Computed values

formula & symmetry & case & theory & ionisation energy [eV] \\
\hline
ordered Ga$_{0.2}$Al$_{0.8}$As$_{0.2}$Sb$_{0.8}$ & Imm2, #44 & (010) surface plane, 10.7 Å thin film & DFT (PBEsol) & 4.8 \\
Sb$_2$S$_3$ & P-1, #2 & 2D form, 1 monolayer & rVV10 & 5.5 \\